Relaxed structures from a DFT study of these cases:
- F on N's site with added H near the interface of Al2O3 on GaN(0001)
- F on N's site near the interface of Al2O3 on GaN(0001)

They can include metastable forms and reference structures, such as a clean host or a free molecule. Learned potentials proposed many of the starting structures, and made any amorphous part.

A periodic cell (Al52FGa75H4N74O79, charge +1, net moment 1 μB), relaxed in r2SCAN:
285
Lattice="11.4785 0 0 -0.4415 11.47 0 -0.3313 -0.3754 23.6772" pbc="T T T"
N 7.86 5.499 0.036
N 0.795 10.093 0.032
N 8.74 2.459 0.105
N 2.528 4.007 0.08
N 10.954 4.789 0.123
N 6.965 8.555 0.15
N 6.543 0.174 0.228
N 0.336 1.688 0.18
N 4.754 6.266 0.159
N 3.909 9.369 0.181
N 1.686 7.065 0.252
N 10.043 7.835 0.287
N 9.156 10.891 0.282
Ga 5.163 1.485 0.662
Ga 2.16 2.189 0.68
Ga 7.358 3.739 0.665
Ga 4.322 4.47 0.731
Ga 2.547 10.627 0.733
Ga 8.302 0.735 0.844
Ga 10.475 3.008 0.752
Ga 1.225 5.244 0.791
Ga 9.572 6.008 0.79
Ga 6.558 6.752 0.765
Ga 3.491 7.577 0.797
Ga 0.338 8.365 0.815
Ga 5.673 9.831 0.818
Ga 10.967 11.34 0.789
Ga 8.684 9.087 0.879
N 5.19 1.443 2.659
N 2.114 2.191 2.656
N 10.504 2.97 2.711
N 7.404 3.73 2.672
N 4.325 4.492 2.698
N 9.61 6.02 2.747
N 6.535 6.789 2.731
N 3.453 7.569 2.739
N 2.544 10.621 2.703
N 10.955 11.38 2.736
N 8.292 0.694 2.775
N 1.234 5.266 2.754
N 0.349 8.342 2.754
N 8.726 9.093 2.806
N 5.655 9.858 2.758
Ga 3.439 0.932 3.329
Ga 0.355 1.699 3.348
Ga 5.652 3.213 3.322
Ga 2.577 3.955 3.3
Ga 10.924 4.746 3.348
Ga 4.769 6.275 3.346
Ga 1.685 7.079 3.336
Ga 6.513 0.188 3.359
Ga 8.73 2.484 3.365
Ga 7.84 5.499 3.356
Ga 10.058 7.806 3.381
Ga 6.96 8.57 3.399
Ga 3.878 9.364 3.359
Ga 0.797 10.121 3.39
Ga 9.181 10.886 3.392
N 6.523 0.183 5.312
N 3.428 0.933 5.296
N 0.348 1.697 5.315
N 8.751 2.471 5.327
N 5.654 3.22 5.29
N 2.572 3.958 5.276
N 10.946 4.748 5.336
N 7.855 5.513 5.314
N 4.76 6.287 5.31
N 1.677 7.074 5.3
N 10.064 7.801 5.338
N 6.97 8.585 5.345
N 3.873 9.358 5.316
N 0.784 10.108 5.341
N 9.187 10.879 5.344
Ga 1.259 5.265 5.672
Ga 5.192 1.443 5.942
Ga 4.336 4.494 5.914
Ga 6.536 6.794 5.947
Ga 3.446 7.574 5.939
Ga 11.389 -0.083 5.987
Ga 8.292 0.68 5.959
Ga 2.105 2.189 5.951
Ga 10.512 2.959 5.99
Ga 7.416 3.734 5.952
Ga 9.61 6.025 5.976
Ga 0.338 8.326 5.966
Ga 8.747 9.09 5.973
Ga 5.642 9.871 5.951
Ga 2.548 10.626 5.963
F 1.706 5.392 7.649
N -0.08 -0.089 7.947
N 8.289 0.659 7.913
N 5.171 1.445 7.893
N 2.087 2.196 7.921
N 7.425 3.732 7.906
N 4.347 4.498 7.867
N 9.584 6.014 7.926
N 6.53 6.814 7.894
N 3.439 7.593 7.897
N 0.335 8.305 7.927
N 8.768 9.082 7.925
N 5.639 9.883 7.899
N 2.527 10.62 7.917
N 10.505 2.945 7.951
Ga 5.667 3.215 8.512
Ga 4.769 6.301 8.497
Ga 6.978 8.616 8.519
Ga 3.886 9.384 8.542
Ga 6.512 0.197 8.559
Ga 3.428 0.907 8.583
Ga 0.333 1.674 8.647
Ga 8.726 2.43 8.557
Ga 2.719 3.845 8.601
Ga 7.816 5.526 8.573
Ga 1.721 7.236 8.643
Ga 10.052 7.773 8.603
Ga 0.776 10.103 8.613
Ga 9.188 10.873 8.583
Ga 10.804 4.723 8.697
N 5.618 3.249 10.436
N 4.764 6.319 10.415
N 6.975 8.667 10.45
N 6.47 0.245 10.503
N 3.386 0.922 10.534
N 8.721 2.433 10.493
N 2.589 3.976 10.504
N 7.786 5.532 10.532
N 3.841 9.37 10.479
N 9.206 10.88 10.527
N 0.331 1.628 10.636
N 1.685 7.021 10.559
N 10.052 7.742 10.551
N 0.79 10.007 10.572
N 10.794 4.72 10.659
Ga 1.17 5.199 10.982
Ga 7.383 3.712 11.065
Ga 4.381 4.562 11.094
Ga 6.494 6.875 11.084
Ga 3.49 7.588 11.109
Ga 8.758 9.107 11.104
Ga 5.62 9.922 11.078
Ga 8.26 0.651 11.193
Ga 5.135 1.515 11.179
Ga 2.106 2.195 11.22
Ga 10.444 2.888 11.2
Ga 2.526 10.604 11.212
Ga 9.489 6.026 11.329
Ga 0.31 8.236 11.275
Ga -0.525 11.257 11.308
H 8.288 0.576 12.724
O 1.117 5.029 12.824
O 6.559 7.407 12.84
O 4.77 1.942 12.949
O 7.311 3.36 12.882
O 4.778 4.785 12.922
O 3.862 7.511 12.902
O 9.062 8.959 12.928
O 5.304 10.013 12.884
O 1.834 2.457 13.043
O 10.392 2.976 13.121
O -0.261 10.696 13.095
O 2.537 10.833 13.082
O 8.992 6.14 13.164
O 0.218 7.841 13.16
Al 8.114 7.685 13.683
Al 5.602 3.305 13.759
Al 0.51 3.597 13.803
Al 5.275 8.405 13.824
Al 8.713 2.906 13.917
Al 4.028 6.069 13.931
Al 0.846 6.372 13.937
Al 4.137 10.925 13.959
Al 10.554 9.192 14.093
Al 1.121 11.124 14.308
Al 2.853 2.392 14.52
O 8.652 1.327 14.758
O -0.285 5.229 14.822
O 2.428 6.19 14.766
Al 9.332 5.749 14.936
O 6.953 8.636 14.865
O 5.545 0.481 15.016
O 4.124 3.597 14.994
O 4.231 9.44 14.982
O 5.074 6.873 15.07
O 9.648 7.637 15.11
O 3.067 0.725 15.195
O 0.427 0.775 15.185
O 6.661 2.981 15.23
O 8.972 4.03 15.199
O 0.701 9.608 15.229
O 9.434 10.252 15.224
Al 10.149 0.507 15.374
O 1.372 3.138 15.357
Al 7.03 1.175 15.605
O 7.52 5.955 15.664
Al 7.954 9.652 15.957
Al 6.493 7.33 16.141
Al 7.454 4.231 16.3
Al 4.51 0.847 16.508
Al 2.422 6.502 16.512
Al 0.629 1.984 16.639
Al -0.156 5.081 16.634
O 7.252 11.104 16.576
Al 4.336 3.967 16.727
Al 4.066 9.171 16.673
O 10.328 1.461 16.838
O 0.739 6.528 16.884
O 2.59 8.223 16.852
Al 0.969 9.087 16.891
O 9.73 5.835 16.957
Al 9.615 7.621 17.035
O 7.963 8.279 17.091
O 6.148 1.455 17.217
O 3.806 2.369 17.271
O 5.913 4.53 17.369
O 3.22 5.217 17.416
O 5.323 8.067 17.358
O 10.759 8.915 17.44
O 0.006 3.572 17.507
O 3.979 10.765 17.47
O 8.501 3.83 17.779
Al 9.554 2.467 18.03
Al 7.141 0.382 18.095
O 1.514 1.402 18.12
O 1.551 9.858 18.471
Al 9.056 5.368 18.701
O 8.493 1.199 18.767
Al 3.285 2.321 18.96
O 9.692 7.225 19.004
Al 5.068 7.685 19.072
Al 10.269 9.321 19.121
Al 1.532 -0.018 19.205
Al 5.885 4.641 19.198
O 5.905 10.805 19.263
O -0.631 11.034 19.31
Al 0.308 3.479 19.385
O 2.131 3.682 19.356
Al 2.922 5.326 19.375
O 4.642 6.017 19.426
O 3.744 8.822 19.433
O 8.68 10.133 19.362
Al 4.092 10.662 19.368
O 10.564 2.208 19.501
O 10.702 4.967 19.454
O 1.667 6.648 19.453
O 3.391 0.61 19.605
Al 1.939 8.452 19.649
Al 9.862 0.513 19.683
O 4.799 3.273 19.664
O 7.528 5.215 19.705
Al -0.199 6.674 19.818
O 6.499 8.099 19.939
Al 7.111 9.693 19.868
O 0.109 8.511 20.08
O 1.578 -0.277 21.138
O 6.729 2.085 21.336
O 0.532 3.627 21.315
O 3.037 5.145 21.304
O 3.979 10.629 21.328
O 9.325 0.636 21.416
Al 5.236 2.939 21.541
O 5.802 4.77 21.527
O 2.036 8.652 21.472
O 3.403 2.291 21.558
O 8.959 3.861 21.58
Al 7.598 5.133 21.641
O 10.785 6.324 21.561
O 7.239 9.763 21.64
Al 3.164 0.463 21.67
O 8.019 6.922 21.726
O 4.83 7.646 21.742
O 10.024 9.267 21.741
Al 0.473 9.595 21.759
Al 8.344 2.136 21.891
Al 2.232 3.647 21.86
Al 10.604 4.524 21.911
Al 6.631 8.072 21.885
Al 4.478 5.9 21.97
Al 3.664 9.008 22.001
Al 9.625 7.531 22.136
Al 8.762 10.483 22.139
H -0.02 1.288 22.835
H 6.248 -0.231 22.884
H 1.349 6.711 22.908
N 3.096 0.511 23.647
N 5.266 2.864 23.644

A periodic cell (Al52FGa75H4N74O79, charge +2), relaxed in r2SCAN:
285
Lattice="11.4785 0 0 -0.4415 11.47 0 -0.3313 -0.3754 23.6772" pbc="T T T"
N 7.855 5.497 0.041
N 0.792 10.089 0.036
N 8.735 2.457 0.107
N 2.523 4.006 0.084
N 10.949 4.788 0.129
N 6.537 0.173 0.228
N 0.333 1.686 0.183
N 4.747 6.265 0.166
N 6.96 8.554 0.152
N 3.903 9.366 0.185
N 1.68 7.061 0.261
N 10.039 7.834 0.293
N 9.152 10.89 0.284
Ga 5.158 1.483 0.659
Ga 2.157 2.188 0.679
Ga 10.469 3.004 0.747
Ga 7.352 3.737 0.661
Ga 4.316 4.468 0.732
Ga 2.543 10.626 0.731
Ga 8.296 0.732 0.84
Ga 1.221 5.241 0.791
Ga 9.566 6.008 0.786
Ga 6.553 6.752 0.761
Ga 3.485 7.576 0.799
Ga 0.335 8.363 0.817
Ga 5.668 9.829 0.814
Ga 10.963 11.336 0.785
Ga 8.679 9.087 0.876
N 5.184 1.441 2.662
N 2.11 2.192 2.664
N 10.498 2.964 2.712
N 7.397 3.729 2.675
N 4.315 4.49 2.708
N 9.603 6.02 2.749
N 6.528 6.789 2.731
N 3.443 7.567 2.748
N 2.539 10.62 2.707
N 10.951 11.376 2.737
N 8.286 0.691 2.774
N 1.226 5.263 2.768
N 0.347 8.338 2.763
N 8.721 9.092 2.806
N 5.649 9.856 2.759
Ga 3.435 0.93 3.326
Ga 0.351 1.694 3.341
Ga 5.646 3.21 3.317
Ga 2.569 3.954 3.302
Ga 10.91 4.741 3.331
Ga 7.831 5.498 3.346
Ga 4.765 6.274 3.34
Ga 1.679 7.075 3.339
Ga 6.507 0.185 3.353
Ga 8.721 2.479 3.355
Ga 10.052 7.807 3.374
Ga 6.955 8.57 3.392
Ga 3.873 9.363 3.355
Ga 0.793 10.12 3.388
Ga 9.176 10.884 3.384
N 6.517 0.18 5.311
N 3.423 0.933 5.3
N 0.347 1.691 5.314
N 8.742 2.467 5.324
N 5.645 3.221 5.292
N 2.556 3.965 5.31
N 10.927 4.741 5.336
N 7.848 5.514 5.311
N 4.757 6.287 5.308
N 1.668 7.056 5.334
N 10.062 7.803 5.338
N 6.966 8.585 5.343
N 3.866 9.353 5.319
N 0.782 10.103 5.344
N 9.184 10.878 5.341
Ga 1.229 5.255 5.64
Ga 8.286 0.674 5.947
Ga 5.188 1.442 5.936
Ga 7.41 3.734 5.937
Ga 4.332 4.5 5.904
Ga 9.6 6.031 5.949
Ga 6.532 6.798 5.936
Ga 3.447 7.57 5.931
Ga 5.638 9.869 5.943
Ga 11.385 -0.088 5.981
Ga 2.1 2.181 5.955
Ga 10.505 2.945 5.962
Ga 0.331 8.328 5.969
Ga 8.741 9.092 5.965
Ga 2.544 10.624 5.959
N -0.081 -0.089 7.945
N 8.292 0.657 7.906
N 5.171 1.448 7.89
N 2.085 2.193 7.928
N 10.525 2.945 7.936
N 7.427 3.74 7.896
N 4.318 4.516 7.86
N 9.604 6.027 7.911
N 6.532 6.817 7.888
N 3.429 7.566 7.891
N 0.336 8.306 7.934
N 8.769 9.083 7.921
N 5.637 9.879 7.896
N 2.527 10.616 7.916
F 1.23 5.264 8.002
Ga 8.716 2.418 8.545
Ga 5.666 3.218 8.502
Ga 4.775 6.303 8.504
Ga 6.98 8.62 8.519
Ga 3.887 9.383 8.541
Ga 6.512 0.196 8.554
Ga 3.434 0.898 8.586
Ga 2.748 3.81 8.624
Ga 7.806 5.536 8.563
Ga 10.053 7.794 8.608
Ga 0.777 10.111 8.619
Ga 9.189 10.871 8.583
Ga 0.343 1.657 8.656
Ga 10.647 4.672 8.683
Ga 1.733 7.285 8.668
N 5.63 3.255 10.421
N 4.782 6.32 10.416
N 6.986 8.667 10.447
N 6.486 0.248 10.496
N 3.397 0.923 10.534
N 8.744 2.449 10.476
N 2.601 3.974 10.508
N 7.816 5.533 10.52
N 10.069 7.748 10.549
N 3.851 9.372 10.474
N 9.216 10.883 10.525
N 0.347 1.629 10.637
N 10.869 4.734 10.568
N 1.697 7.029 10.561
N 0.8 10.011 10.575
Ga 1.221 5.214 11.011
Ga 7.394 3.716 11.059
Ga 4.402 4.563 11.098
Ga 6.516 6.876 11.088
Ga 3.513 7.593 11.115
Ga 8.764 9.112 11.111
Ga 5.634 9.925 11.076
Ga 8.275 0.661 11.187
Ga 5.151 1.517 11.172
Ga 2.122 2.189 11.239
Ga 10.469 2.896 11.188
Ga 2.537 10.606 11.219
Ga 9.517 6.037 11.317
Ga 0.321 8.248 11.292
Ga -0.517 11.258 11.318
H 8.309 0.607 12.717
O 1.092 5.044 12.826
O 6.588 7.396 12.842
O 4.783 1.949 12.929
O 7.315 3.366 12.869
O 4.783 4.785 12.92
O 3.882 7.511 12.901
O 9.078 8.958 12.927
O 5.322 10.007 12.879
O 1.835 2.475 13.049
O 10.388 3.011 13.091
O 9.032 6.129 13.146
O -0.248 10.702 13.097
O 2.549 10.832 13.085
O 0.231 7.849 13.164
Al 8.142 7.678 13.692
Al 5.603 3.303 13.758
Al 0.501 3.611 13.816
Al 5.3 8.4 13.83
Al 8.708 2.907 13.911
Al 4.04 6.069 13.934
Al 0.846 6.383 13.959
Al 4.152 10.912 13.955
Al 10.564 9.203 14.102
Al 1.131 11.133 14.323
Al 2.84 2.401 14.54
O 8.656 1.325 14.747
O -0.277 5.22 14.827
O 2.439 6.187 14.76
Al 9.345 5.739 14.939
O 6.965 8.634 14.861
O 5.54 0.489 15.007
O 4.126 3.596 14.991
O 4.251 9.435 14.98
O 5.089 6.87 15.068
O 9.65 7.631 15.101
O 3.056 0.73 15.198
O 0.423 0.782 15.186
O 6.672 2.981 15.216
O 8.981 4.023 15.195
O 0.702 9.61 15.23
O 9.438 10.252 15.225
Al 10.147 0.509 15.382
O 1.365 3.145 15.363
Al 7.032 1.173 15.6
O 7.532 5.953 15.648
Al 7.957 9.652 15.959
Al 6.505 7.327 16.143
Al 7.458 4.231 16.295
Al 4.509 0.848 16.506
Al 2.433 6.508 16.508
Al 0.625 1.99 16.65
Al -0.143 5.089 16.644
O 7.252 11.106 16.571
Al 4.335 3.969 16.727
Al 4.076 9.174 16.674
O 10.323 1.474 16.84
O 0.741 6.554 16.847
O 2.601 8.227 16.845
Al 0.971 9.073 16.891
O 9.737 5.832 16.954
Al 9.617 7.617 17.039
O 7.966 8.274 17.087
O 6.149 1.458 17.208
O 3.802 2.371 17.267
O 5.915 4.534 17.359
O 3.214 5.215 17.412
O 5.329 8.065 17.357
O 10.756 8.915 17.437
O 0.022 3.582 17.515
O 3.98 10.768 17.467
O 8.499 3.834 17.776
Al 9.54 2.466 18.038
Al 7.135 0.382 18.092
O 1.516 1.404 18.124
O 1.548 9.852 18.47
Al 9.055 5.368 18.704
O 8.486 1.196 18.77
Al 3.277 2.319 18.955
O 9.689 7.22 19.001
Al 5.067 7.683 19.071
Al 10.27 9.325 19.118
Al 1.531 -0.021 19.205
Al 5.882 4.641 19.192
O 5.902 10.804 19.261
O -0.633 11.037 19.306
Al 0.305 3.479 19.391
O 2.13 3.681 19.365
Al 2.918 5.326 19.378
O 4.639 6.015 19.422
O 1.659 6.647 19.444
O 3.742 8.82 19.433
O 8.679 10.132 19.365
Al 4.09 10.661 19.369
O 10.558 2.209 19.501
O 10.698 4.966 19.46
O 3.389 0.608 19.607
Al 9.86 0.512 19.686
O 4.796 3.273 19.659
O 7.523 5.212 19.705
Al 1.937 8.45 19.65
Al -0.205 6.675 19.825
O 6.496 8.099 19.941
Al 7.108 9.694 19.87
O 0.104 8.511 20.082
O 1.576 -0.281 21.139
O 6.723 2.083 21.341
O 0.527 3.623 21.32
O 3.031 5.148 21.307
O 3.976 10.627 21.331
O 9.323 0.636 21.419
Al 5.23 2.938 21.535
O 5.796 4.768 21.532
O 2.032 8.645 21.474
O 3.402 2.291 21.562
O 8.954 3.861 21.585
Al 7.593 5.132 21.638
O 10.782 6.324 21.567
O 7.235 9.762 21.642
Al 3.161 0.461 21.668
O 8.015 6.919 21.73
O 4.827 7.644 21.746
O 10.022 9.266 21.748
Al 0.47 9.592 21.759
Al 8.339 2.134 21.89
Al 2.229 3.647 21.858
Al 10.6 4.524 21.912
Al 6.627 8.071 21.883
Al 4.473 5.898 21.974
Al 3.66 9.005 22.001
Al 9.621 7.531 22.139
Al 8.759 10.482 22.138
H -0.022 1.287 22.839
H 6.241 -0.232 22.884
H 1.344 6.707 22.917
N 3.09 0.51 23.65
N 5.26 2.863 23.651

A periodic cell (Al52FGa75H4N74O79), relaxed in r2SCAN:
285
Lattice="11.4785 0 0 -0.4415 11.47 0 -0.3313 -0.3754 23.6772" pbc="T T T"
N 7.86 5.497 0.031
N 0.796 10.091 0.028
N 8.741 2.454 0.099
N 2.53 4.002 0.074
N 10.954 4.787 0.115
N 4.756 6.266 0.146
N 6.964 8.554 0.148
N 6.545 0.169 0.229
N 0.334 1.683 0.165
N 1.687 7.063 0.243
N 3.912 9.366 0.18
N 10.043 7.835 0.28
N 9.156 10.889 0.281
Ga 5.166 1.479 0.664
Ga 2.159 2.177 0.667
Ga 10.477 3.003 0.748
Ga 7.362 3.736 0.668
Ga 4.331 4.468 0.72
Ga 2.549 10.621 0.737
Ga 1.226 5.242 0.784
Ga 9.573 6.008 0.787
Ga 6.557 6.75 0.767
Ga 3.492 7.572 0.796
Ga 0.339 8.362 0.813
Ga 5.672 9.827 0.827
Ga 10.967 11.337 0.792
Ga 8.304 0.733 0.85
Ga 8.684 9.085 0.883
N 2.115 2.167 2.63
N 5.193 1.437 2.656
N 10.508 2.965 2.7
N 7.412 3.726 2.669
N 4.343 4.488 2.674
N 1.237 5.258 2.739
N 9.607 6.022 2.737
N 6.53 6.786 2.729
N 3.451 7.561 2.731
N 0.346 8.341 2.745
N 2.546 10.608 2.703
N 10.955 11.377 2.735
N 8.293 0.694 2.778
N 8.722 9.093 2.805
N 5.65 9.853 2.764
Ga 3.443 0.921 3.33
Ga 5.659 3.207 3.323
Ga 2.594 3.933 3.257
Ga 10.919 4.744 3.338
Ga 1.682 7.076 3.334
Ga 6.515 0.181 3.37
Ga 0.358 1.698 3.352
Ga 8.739 2.483 3.376
Ga 7.839 5.499 3.361
Ga 4.763 6.268 3.355
Ga 10.057 7.806 3.386
Ga 6.957 8.566 3.408
Ga 3.874 9.347 3.377
Ga 0.796 10.116 3.398
Ga 9.182 10.885 3.4
N 2.604 3.915 5.19
N 6.529 0.171 5.32
N 3.439 0.913 5.292
N 0.354 1.702 5.315
N 8.769 2.477 5.335
N 5.669 3.209 5.284
N 10.94 4.755 5.31
N 7.851 5.517 5.311
N 4.745 6.277 5.314
N 1.657 7.061 5.285
N 10.056 7.81 5.333
N 6.962 8.581 5.348
N 3.861 9.329 5.331
N 0.78 10.105 5.341
N 9.189 10.884 5.346
Ga 1.276 5.226 5.598
Ga 5.199 1.436 5.946
Ga 2.123 2.183 5.944
Ga 4.336 4.475 5.913
Ga 11.392 -0.077 5.998
Ga 8.299 0.688 5.971
Ga 10.533 2.984 6.016
Ga 7.426 3.736 5.956
Ga 9.608 6.035 5.985
Ga 6.521 6.789 5.959
Ga 3.407 7.543 5.986
Ga 0.331 8.32 5.99
Ga 8.738 9.096 5.978
Ga 5.628 9.859 5.967
Ga 2.545 10.611 5.973
F 1.896 5.07 7.396
N 8.302 0.701 7.922
N 5.185 1.439 7.895
N 2.122 2.171 7.916
N 7.451 3.742 7.904
N 4.405 4.469 7.867
N 9.547 6.063 7.921
N 6.497 6.82 7.901
N 3.308 7.512 7.937
N 0.298 8.353 7.935
N 8.734 9.121 7.926
N 5.598 9.869 7.912
N 2.523 10.608 7.921
N -0.08 -0.055 7.953
N 10.581 3.065 7.975
Ga 5.707 3.204 8.516
Ga 4.724 6.296 8.497
Ga 6.954 8.619 8.52
Ga 3.82 9.311 8.547
Ga 6.519 0.192 8.557
Ga 3.443 0.885 8.583
Ga 0.349 1.715 8.638
Ga 8.794 2.493 8.554
Ga 2.774 3.813 8.597
Ga 7.816 5.542 8.57
Ga 10.025 7.816 8.593
Ga 0.772 10.101 8.617
Ga 9.189 10.901 8.584
Ga 10.986 4.957 8.685
Ga 1.468 6.97 8.669
N 5.63 3.254 10.443
N 4.757 6.328 10.422
N 6.479 0.251 10.504
N 3.395 0.929 10.538
N 8.733 2.454 10.49
N 2.593 3.983 10.501
N 7.786 5.546 10.534
N 6.973 8.675 10.452
N 3.84 9.377 10.486
N 9.207 10.898 10.531
N 0.337 1.652 10.636
N 10.047 7.768 10.554
N 0.785 10.033 10.582
N 10.807 4.752 10.676
N 1.681 7.06 10.657
Ga 1.181 5.23 10.995
Ga 7.394 3.727 11.065
Ga 4.385 4.57 11.089
Ga 6.488 6.882 11.078
Ga 3.47 7.597 11.111
Ga 8.755 9.124 11.102
Ga 5.616 9.928 11.065
Ga 8.268 0.675 11.183
Ga 5.144 1.521 11.177
Ga 2.112 2.206 11.217
Ga 10.456 2.933 11.177
Ga 2.525 10.612 11.211
Ga 9.498 6.039 11.316
Ga 0.31 8.26 11.289
Ga -0.523 11.283 11.304
H 8.292 0.616 12.717
O 1.139 5.016 12.847
O 6.564 7.408 12.841
O 7.318 3.374 12.889
O 4.773 4.787 12.926
O 3.879 7.519 12.909
O 9.057 8.979 12.934
O 5.32 10.013 12.883
O 4.785 1.943 12.953
O 1.839 2.447 13.051
O 10.398 2.976 13.121
O -0.261 10.712 13.1
O 2.545 10.846 13.093
O 8.992 6.151 13.164
O 0.197 7.858 13.193
Al 8.117 7.693 13.674
Al 5.605 3.314 13.753
Al 0.514 3.59 13.796
Al 5.281 8.399 13.815
Al 8.727 2.908 13.905
Al 4.023 6.075 13.931
Al 0.842 6.376 13.93
Al 4.154 10.913 13.945
Al 10.555 9.204 14.086
Al 1.123 11.145 14.304
Al 2.848 2.405 14.531
O 8.647 1.337 14.766
O -0.296 5.247 14.825
O 2.422 6.208 14.774
Al 9.327 5.753 14.927
O 6.954 8.634 14.869
O 5.534 0.479 15.019
O 4.118 3.607 15
O 4.237 9.435 14.98
O 5.075 6.865 15.078
O 9.637 7.641 15.12
O 3.048 0.748 15.221
O 0.417 0.794 15.176
O 6.647 2.985 15.239
O 8.971 4.031 15.198
O 0.709 9.64 15.241
O 9.436 10.254 15.231
Al 10.143 0.51 15.37
O 1.362 3.153 15.366
Al 7.02 1.181 15.602
O 7.52 5.951 15.676
Al 7.954 9.65 15.957
Al 6.492 7.328 16.139
Al 7.456 4.229 16.301
Al 4.497 0.847 16.505
Al 2.413 6.498 16.519
Al 0.624 1.979 16.636
Al -0.166 5.067 16.628
O 7.246 11.103 16.571
Al 4.343 3.971 16.729
Al 4.061 9.166 16.668
O 10.326 1.44 16.849
O 0.743 6.487 16.927
O 2.578 8.223 16.857
Al 0.974 9.118 16.896
O 9.726 5.835 16.969
Al 9.614 7.621 17.029
O 7.963 8.284 17.1
O 6.14 1.45 17.219
O 3.807 2.376 17.279
O 5.917 4.529 17.379
O 3.231 5.223 17.423
O 5.32 8.066 17.359
O 10.768 8.908 17.444
O -0.023 3.557 17.509
O 3.972 10.761 17.466
O 8.501 3.825 17.782
Al 9.562 2.466 18.029
Al 7.141 0.381 18.089
O 1.507 1.402 18.121
O 1.557 9.868 18.48
Al 9.058 5.367 18.7
O 8.491 1.199 18.766
Al 3.291 2.326 18.966
O 9.695 7.232 19.014
Al 5.069 7.684 19.071
Al 10.266 9.309 19.125
Al 1.528 -0.013 19.211
Al 5.889 4.642 19.206
O 2.128 3.683 19.348
O 5.903 10.802 19.257
O -0.633 11.026 19.314
Al 0.306 3.474 19.385
Al 2.924 5.326 19.372
O 4.645 6.018 19.435
O 3.744 8.82 19.43
O 8.678 10.131 19.356
Al 4.089 10.661 19.36
O 10.563 2.201 19.508
O 10.702 4.964 19.459
O 1.675 6.649 19.467
O 3.392 0.612 19.603
Al 9.859 0.506 19.678
O 4.8 3.274 19.668
O 7.532 5.216 19.706
Al 1.942 8.453 19.651
Al -0.193 6.672 19.814
O 6.501 8.097 19.937
Al 7.11 9.692 19.864
O 0.116 8.51 20.081
O 1.579 -0.273 21.138
O 6.732 2.082 21.326
O 0.535 3.624 21.311
O 3.04 5.138 21.3
O 3.982 10.628 21.321
O 9.323 0.631 21.412
Al 5.24 2.935 21.545
O 5.806 4.768 21.521
O 2.04 8.658 21.472
O 3.402 2.288 21.552
O 8.96 3.858 21.576
Al 7.601 5.133 21.645
O 10.787 6.324 21.558
O 7.238 9.762 21.636
Al 3.167 0.46 21.669
O 8.019 6.922 21.724
O 4.831 7.648 21.736
O 10.022 9.268 21.733
Al 0.475 9.597 21.759
Al 8.344 2.132 21.888
Al 2.233 3.645 21.86
Al 10.605 4.523 21.905
Al 6.632 8.072 21.887
Al 4.481 5.9 21.96
Al 3.668 9.01 22.003
Al 9.627 7.53 22.132
Al 8.761 10.481 22.14
H -0.029 1.278 22.821
H 6.253 -0.239 22.886
H 1.35 6.713 22.899
N 3.101 0.502 23.639
N 5.271 2.857 23.633
